We ran HSE06 on r²SCAN+rVV10 geometries on a freestanding (-101)-oriented monoclinic ZrO2 (P21/c) thin film with a thickness of 8 cation layers (NH-for-O exchange at a coverage of 1 per 35 Å² on each surface) (remark: not checked against measurements) and found that its specific surface energy (mean of both faces, relative to the crystal and free NH3 and H2O at 0 K) is 1.80 J/m2, its E_rel w.r.t. bulk monoclinic P21/c, NH3(g) and H2O(g) at 0 K is 498.1 meV per cation and its formation energy per NH replacing one O of the pristine slab, using NH3 and producing H2O (negative if favorable) is 0.967 eV.